Simulation summary

formula & space group & system & functional & remark & isotropic part of the ²⁹Si hyperfine tensor [MHz] & anisotropic HF interaction constant b for ²⁹Si (defined by A∥ = a + 2b) [MHz] \\
\hline
Si & - & carbon-carbon pair (C_i–C_i), charge -1, spin 1/2, about Cs symmetry, nucleus: Si with 4 Si at 2.32 to 2.36 Å, 5.12 Å from the atom with the most spin, mean of 2 alike & HSE & the isotropic part lacks core polarization & -16.9 & -1.83 \\
β-Si3N4 & P63/m & Cr on Si's site, charge 0, spin 1, about Cs symmetry, nucleus: Si with 4 N at 1.71 to 1.74 Å, 2.94 Å from the atom with the most spin, mean of 4 alike & r2SCAN on HSE06 geometries & the isotropic part lacks core polarization & -9.75 & -0.89 \\
4H-SiC & P63mc & Al on Si's site next to a vacancy of C, 4H polytype, charge -2, spin 1/2, on the hexagonal site of Si and the quasi-cubic site of C, about Cs symmetry, nucleus: Si with 3 C at 1.90 to 1.94 Å, with the most spin, mean of 2 alike & HSE & the isotropic part lacks core polarization & -347 & -30.5 \\
low quartz (SiO2) & - & copper at the silicon position, charge +1, spin 2, about C2 symmetry, nucleus: Si with 4 O at 1.59 to 1.69 Å, 3.36 Å from the atom with the most spin, mean of 2 alike & PBEsol on HSE06 geometries & a lower, rearranged state exists; the isotropic part lacks core polarization & 7.69 & -0.45 \\
Si2N2O & Cmc21 & O on N's site, charge -2, spin 1/2, about C1 symmetry, nucleus: Si with 1 O at 1.64 Å and 3 N at 1.71 to 1.73 Å, 3.17 Å from the atom with the most spin & DD-PBE0 on HSE06 geometries & this charge is never the stable one; the isotropic part lacks core polarization & -45.9 & -2.56 \\